First-principles data

Within PBEsol, Cu2GaNi2Zr in Imm2 is found to have a density of states within about 0.2 eV of the Fermi energy of 0.704 states/eV per atom.
Within HISS, MgSi2SrZn2 in C2/m is found to have a calculated E_gap of 0.0 eV.
Within r2SCAN, AuTaZn2 in Fm-3m is found to have a formation energy of 0.2 eV/atom.
Within r²SCAN+D3(BJ), Cl2HgO2Sr2 in C2/m (remark: doubtful: it includes the strain energy of another functional's geometry) is found to have a formation energy of -2.4 eV/atom.
Within MACE-MPA-0 (machine-learned potential), Mg3OSn in Pm-3m (remark: without LO-TO splitting) is found to have a maximum zone-center phonon frequency (no LO-TO splitting) of 360 cm-1.
Within HSE06, LiTe2Y in R-3m (remark: doubtful: it includes the strain energy of another functional's geometry) is found to have a formation energy of -1.5 eV/atom.
Cd3MgS4 in P-43m was studied in r²SCAN+D3(BJ)-ATM, where its formation energy equals -1.1 eV/atom.
Within GAM, Y2Fe4SiGe3 in Amm2 (remark: doubtful: it relaxed to a cell whose proportions differ from the given one's by over 8%) is found to have a formation energy of -0.3 eV/atom.